crystal; space group; case; theory; remark; result
tetragonal Al4Ir3Rh; I4/mmm; -; PET-OMAD-S (machine-learned potential); -; enthalpy of formation -0.97 eV atom⁻¹
rhombohedral CdMg2O7Zn4; R3m; neutral zinc-site vacancy (site 1 of 4), 42-atom supercell; r²SCAN+D3(BJ); -; "total spin moment per cell 2 μB; largest single-site spin moment (m_max) 0.413 μB"
hexagonal Cu2Yb; P63/mmc; neutral copper-on-ytterbium antisite, 36-atom host supercell, Yb-rich regime; GAM; doubtful: it includes the strain energy of another functional's geometry; formation energy E_f 0.06 eV
rhombohedral Al3B4ErO12; R32; neutral boron-site vacancy (site 1 of 2), pure-element reservoirs, 40-atom supercell; GGA-PBEsol; doubtful; formation energy E_f 11.12 eV
(101) tetragonal O2Pr2Te surface; I4/mmm; 3.8 Å thick layer; HSE; -; magnetization M 0.80 μB/atom
RbAlS2; Ama2; neutral Rb interstitial, 48-atom cell; WC; -; "theoretical width of the largest electronic gap close to E_F 3.137 eV; theoretical energy of the lowest unoccupied state relative to the highest occupied state 0.000 eV"
orthorhombic FeGe2Mn2N2V3; Fmm2; -; SevenNet-0 (machine-learned potential); -; highest Γ-point phonon frequency of the simulation cell 576.2 cm⁻¹
tetragonal NbRu6Ta2Ti3; I4/mmm; neutral titanium-site vacancy (site 1 of 2), 24-atom supercell; r²SCAN-L; -; D(E) averaged from about 0.4 eV below to about 0.4 eV above E_F 0.587 states/eV per atom
triclinic AlSbTe3; P-1; -; r²SCAN; -; enthalpy of formation -0.24 eV atom⁻¹
tetragonal CrMoPt14; P4/mmm; neutral interstitial boron, 32-atom supercell; GGA-PBEsol; -; "D(E) averaged from about 0.4 eV below to about 0.4 eV above E_F 1.024 states/eV per atom; spin polarization near the Fermi level 16.64 %; total spin moment per cell 4.37 μB; largest single-site spin moment (m_max) 2.464 μB"
trigonal CaMgO8STe; P3m1; -; MACE-MPA-0+D3(BJ) (machine-learned potential); -; mean atomic volume 14.2 Å^3/atom
orthorhombic CdCu2GeSe2Te2; Fmm2; bismuth atom occupying a tellurium lattice site, 1 in every 8 substituted; r²SCAN; -; D(E) averaged from about 0.4 eV below to about 0.4 eV above E_F 0.182 states/eV per atom